Computed values

α-cristobalite SiO2(101) with 4.9 single silanols per nm², band of the O-H stretch of weakly hydrogen-bonded OH bonded to Si (the higher in wavenumber of 2 such; 2 modes per cell) at the reacting site after the step O-SiMe3* + AlCl3 → O-AlCl2* + SiMe3Cl (earlier: SiMe3(NMe2) binds at O-H and loses NMe2 as HNMe2), 1.6 nm² cell / rev-vdW-DF2 (remark: not checked against measurements; the product may have lower forms) / infrared intensity per cell for polarization perpendicular to the surface 17 km/mol
otherwise hydrogen-saturated 2×1 silicon (001) surface, band of the Si-Cl stretch of Cl bonded to Si (2 modes per cell) at the reacting site after the step SiH2Cl2(g) → SiH2Cl* + Cl* (at the two atoms of one dimer (bare Si and bare Si)), 2.4 nm² cell / r2SCAN+rVV10 (remark: not checked against measurements; the product may have lower forms) / infrared intensity per cell for polarization perpendicular to the surface 36 km/mol